First-principles data

wurtzite AlN with Zn on 12.5% of the cation sites and W on 4.17% of the cation sites, stress-free, one quasi-random Al40Zn6W2N48 cell by PBEsol (remark: the same calculation in r2SCAN+rVV10 missed its lab check) → ε_∞,⊥ 5.20, high-frequency dielectric constant parallel to the c axis 5.68
magnesium-doped wurtzite ZnO (16.7% of cation sites), relaxed lattice parameters and positions (zero stress), one Zn40Mg8O48 SQS, no configurational averaging by PBEsol (remark: the same calculation in r2SCAN+rVV10 missed its lab check) → ε_∞,⊥ 4.55, high-frequency dielectric constant parallel to the c axis 4.65
wurtzite AlN with La on 8.33% of the cation sites, (0001) film at -1% biaxial strain, one quasi-random Al44La4N48 cell by r2SCAN (remark: the same calculation in r2SCAN+rVV10 missed its lab check) → ε_∞,⊥ 4.64, high-frequency dielectric constant parallel to the c axis 4.81
wurtzite GaN with Mg on 4.17% of the cation sites and Hf on 4.17% of the cation sites, stress-free, one quasi-random Ga44Mg2Hf2N48 cell by HSE06 (remark: the same calculation in r2SCAN+rVV10 missed its lab check) → ε_∞,⊥ 5.12, high-frequency dielectric constant parallel to the c axis 5.28
wurtzite Al0.75Sc0.25N with Ca on 4.17% of the cation sites and Si on 4.17% of the cation sites, stress-free, one quasi-random Al32Sc12Si2Ca2N48 cell by r2SCAN+rVV10 (remark: this method missed its lab check) → ε_∞,⊥ 4.86, high-frequency dielectric constant parallel to the c axis 5.05
Al0.75Sc0.25N (wurtzite), Ge content 6.25% of cation sites, compensating cation vacancies 2.08% of cation sites, relaxed lattice parameters and positions (zero stress), one Al32Sc12Ge3N48 SQS, no configurational averaging by PBEsol (remark: the same calculation in r2SCAN+rVV10 missed its lab check) → ε_∞,⊥ 5.29, high-frequency dielectric constant parallel to the c axis 5.56
wurtzite AlN alloyed with Li and Hf at 12.5% and 25% of the cation sites, respectively, relaxed lattice parameters and positions (zero stress), one Al30Hf12Li6N48 SQS, no configurational averaging by LDA (remark: the same calculation in r2SCAN+rVV10 missed its lab check) → ε_∞,⊥ 5.45, high-frequency dielectric constant parallel to the c axis 5.88
wurtzite AlN alloyed with Ca and Zr at 8.33% and 8.33% of the cation sites, respectively, (0001) layer biaxially strained by +1%, one Al40Ca4Zr4N48 quasirandom cell, no configurational averaging by r2SCAN (remark: the same calculation in r2SCAN+rVV10 missed its lab check) → ε_∞,⊥ 4.68, high-frequency dielectric constant parallel to the c axis 4.89